Simulation summary

α-cristobalite SiO2(101) with 4.9 single silanols per nm², reaction O-H* + Ni(dmamp)2 → O-Ni(dmamp)* + Hdmamp (first ligand exchange; dmamp = 1-dimethylamino-2-methyl-2-propoxo), 1.63 nm² cell by r2SCAN+rVV10 (remark: not checked against measurements) -> adsorption energy of the reactant before it reacts (negative values mean binding) -1.83 eV, reaction energy from separated reactants to separated products -0.28 eV, E_rxn with the gaseous product still adsorbed, relative to the separated reactants -1.46 eV, energy required to desorb the gaseous product 1.18 eV
freestanding Hf0.5Zr0.5O2 membrane with (101) faces and 6 cation layers, derived from the tetragonal P42/nmc polymorph, indices relative to a 3.6 × 3.6 × 5.2 Å cell, Hf and Zr ordered in alternate planes, without passivation, 2 Sm_Hf and 1 O vacancy per 45 Å² cell, dopants in the slab's central layers by one-shot HSE06 on r2SCAN+rVV10 orbitals and geometries (remark: not checked against measurements; the doped film is only metastable; the k-mesh can miss a band edge; 4f levels left out) -> ionization potential (IP) at the face with the higher vacuum level 7.89 eV, depth of the valence band maximum below the lower of the two surface vacuum levels 7.38 eV, electron affinity E_ea of the termination with the higher vacuum energy 2.68 eV, depth of the conduction band minimum below the lower of the two surface vacuum levels 2.16 eV, calculated E_g (counting any surface states) 5.22 eV
amorphous gallium-zinc oxide (1:1 Ga:Zn), Zn atom (bonded to 5 O; 3.97 Å from the defect) at interstitial H (charge +1; as a hydroxyl; nearest metals Ga at 2.4 Å, Zn at 2.6 Å, Zn at 2.6 Å, Ga at 2.6 Å and Zn at 2.7 Å) by HSE06 on r2SCAN geometries (remark: such values missed their lab check; a learned potential made the glass) -> C_Q(⁶⁷Zn) 20.3 MHz
Janus WSSe homobilayer with atomic sequence Se-W-S-S-W-Se and stacking sequence AbA BcB from bottom to top, P_⊥ = 2 GPa, sites bottom → top, anions uppercase by DFT (LDA) (remark: not checked against measurements) -> calculated E_g 0.80 eV
a-ZnSnO3, reaction Sn-O + H2O → Sn-OH + H-O of one molecule with one Sn-O bond, single representative site, r(Sn–O) = 2.13 Å, 6 O on the attacked Sn, 1 Zn + 2 Sn on the leaving O, angles to the bond 102°/134° by r2SCAN+rVV10 (remark: a learned potential made the glass) -> calculated gamma-point energy gap of the simulation cell before exposure to the molecule 1.24 eV
W substituting for Co at the Σ3 (112)[1-10] symmetric tilt grain boundary in fluorite CoSi2, one solute atom per 1.04 nm² by RPBE (remark: not checked against measurements) -> segregation energy from its most stable form, off the lattice sites beside an empty Co site, in bulk CoSi2 (negative if bound) (most stable site) -1.09 eV
hydroxylated monoclinic HfO2(001) surface bearing 7.6 bridging OH per nm², reaction O-Zr(C5H5)(NMe2)2* + H2O → O-Zr(C5H5)(NMe2)(OH)* + HNMe2 (co-reactant's ligand exchange; following O-H* + ZrCp(NMe2)3 → O-Zr(C5H5)(NMe2)2* + HNMe2; the grafted Zr is bonded to two O and one OH of the surface), simulation cell of area 1.06 nm² by transition-state theory on HSE06-D3(BJ)//r2SCAN+rVV10 (remark: r2SCAN+rVV10 missed its lab check on barriers; a higher saddle may lie on the way; the barrier may be largely the molecule's release from another site) -> log10(k/s⁻¹) from the adsorbed state at 300 °C 6.0, log10(k/s⁻¹) from the adsorbed state at 400 °C 7.0
aqueous [RuO2(C3H3O4)(OH)(H2O)] complex, trigonal bipyramidal, triplet, ligand bound by 1 carboxyl O, protonated at carboxyl O; ligand, in any protonation state: malonate by ωB97M-V/SMD//B3LYP-D4 with no outer waters -> energy of the highest occupied molecular orbital -10.336 eV, lowest unoccupied molecular orbital (LUMO) energy (state may be diffuse) -2.194 eV, implicit solvation energy -135.3 kJ/mol, molecular electric dipole moment 14.77 D